{"formula": "tetragonal PdCo2Ti2", "sg": "P4/mbm, No. 127", "xc": "PET-OMat-S (machine-learned potential)", "bulk elastic modulus [GPa]": 169}
{"formula": "rhombohedral Zn3Sc2O6", "sg": "R3m, No. 160", "case": "neutral point defect V_Zn (site 3 of 3), 44-atom cell", "xc": "r2SCAN+rVV10", "total spin magnetic moment of the cell [Bohr magnetons]": 2, "largest on-site spin moment [Bohr magnetons]": 0.410}
{"formula": "tetragonal magnesium boron nitride", "sg": "P4/mmm, No. 123", "case": "neutral point defect V_Mg (4-fold site), 56-atom cell", "xc": "DFT-HSE06", "theoretical HOMO-LUMO gap [eV]": 0.000, "total spin magnetic moment of the cell [Bohr magnetons]": 2, "largest on-site spin moment [Bohr magnetons]": 0.353}
{"formula": "monoclinic Cu3Pt2", "sg": "C2/m, No. 12", "xc": "r2SCAN+SOC", "average DOS within approximately ±0.4 eV of the Fermi level [states/eV per atom]": 0.565}